Q: What does hybrid DFT (HSE06) give for InGa4P4Sb [No. 44] (+2% equibiaxial strain in (001), other strain components zero)?
A: The calculated direct gap E_g,dir is 0.765 eV, the ΔE vs. the undeformed cell is 8.868 meV/atom and the half-trace of the in-plane stress tensor (compression negative) is 3.137 GPa.

Task: estimate the AK13 result for C6H9FO4 [P212121].
Answer: calculated bandgap energy 4.82 eV

Task: estimate the DFT (PBEsol) result for the lead zirconium tin oxide Pb3ZrSn2O9 [No. 8] (remark: doubtful).
Answer: effective mass of electrons 0.38 m₀

Q: What does rev-vdW-DF2 give for the hafnium titanium vanadium telluride HfTiVTe6 [No. 156] ((0001) in-plane biaxial strain of +0.8%)?
A: The density of states within about 0.2 eV of the Fermi energy is 0.569 states/eV per atom, the spin polarization P close to the Fermi level is 39.93 %, the largest local spin magnetic moment μ_spin is 1.376 μB, the ΔE vs. the undeformed cell is 0.958 meV/atom and the half-trace of the in-plane stress tensor (compression negative) is 0.693 GPa.

Task: estimate the DFT (PBEsol) result for AgNaZnSiTe4 [No. 82].
Answer: theoretical density 4.961 g/cm3, mean nearest-neighbour distance 2.633 Å, lattice parameter along the a axis 6.002 Å, lattice parameter c 13.65 Å and mean Na-site bond distance (CN = 4) 2.931 Å

Q: What does r2SCAN+rVV10 give for bismuth fluoride (BiF3) [No. 63]?
A: The calculated bandgap energy is 5.43 eV.

Q: What does rev-vdW-DF2 give for Sn3Pb3Se2Te4 [No. 8] (remark: doubtful: the gap is so narrow that the bands may be inverted)?
A: The effective mass of electrons is 0.11 m₀.

Q: What does SCAN give for the barium bismuth oxide Ba3BiO [No. 221] (+2% equibiaxial strain in (111), other strain components zero)?
A: The density of states within about 0.2 eV of the Fermi energy is 0.545 states/eV per atom.